HfMoO5 (Pm), -4.5% uniaxial strain along [100]; PET-MAD-S 1.6+D3(BJ) (machine-learned potential); cell volume per atom 13.0 Å³ per atom
HfTiNb2O8 (#121); MACE-MPA-0 (machine-learned potential); cell volume per atom 11.0 Å³ per atom
Y3GeN3O2 (#42); MACE-MPA-0 (machine-learned potential); cell volume per atom 13.1 Å³ per atom
NbTaCSi (#123); PBE; cell volume per atom 14.2 Å³ per atom
ZnV3O7 (#148); PBE+U; cell volume per atom 12.0 Å³ per atom
Zr3C2 (P63/mmc), at 2 GPa; LDA; cell volume per atom 14.9 Å³ per atom
HgZn4S5 (#119); LDA; cell volume per atom 19.8 Å³ per atom
In2NSb (#8), -2.4% [100] uniaxial strain; PBEsol; cell volume per atom 22.9 Å³ per atom
Ge3Sn (#225); WC; cell volume per atom 20.9 Å³ per atom
SnSi5C6 (#8), (001) plane strained biaxially by +2.4%; PET-OMAD-S (machine-learned potential); cell volume per atom 11.5 Å³ per atom
TaNbW2Mo2 (Amm2), +1% uniaxial strain along [010]; PET-OMAD-S (machine-learned potential); cell volume per atom 16.2 Å³ per atom
ScTaNb2Mn2 (Imm2), at 15 GPa; PBEsol; cell volume per atom 14.8 Å³ per atom